[MACE-MPA-0 (machine-learned potential)] Ga4AlAs5 in Cm, neutral Ga vacancy (site 1 of 4), 30-atom cell, from the pure elements: defect formation enthalpy ΔHf = 2.35 eV
[DFT-PBE] Hf3S4Se2 in P3m1, neutral antisite Se on the S sublattice (Se_S) (site 3 of 4), 36-site supercell, all Δμ = 0 relative to the elemental phases (remark: doubtful: it includes the strain energy of another functional's geometry): defect formation enthalpy ΔHf = 0.44 eV
[PET-OMat-S (machine-learned potential)] Pt2In3Al in Cmmm: heat of formation = -0.55 eV per atom
[DFT-PBE] C54 TiGe2 in Fddd, (100) surface, 4.9 Å film: density of states within about 0.2 eV of the Fermi energy = 0.517 states/eV per atom